Simulation summary

crystal & case & method & remark & energy of mixing from SnS2 and SnSe2 as such sheets [meV/atom] \\
\hline
ordered SnSe₁.₅S₀.₅ & freestanding sheet & WC & doubtful: it includes the strain energy of another functional's geometry & 4.526 \\
ordered SnSe₀.₂₅S₁.₇₅ & freestanding sheet & PET-MAD-S 1.6+D3(BJ) (machine-learned potential) & doubtful: the cell and its end members may not have kept one structure & 2.792 \\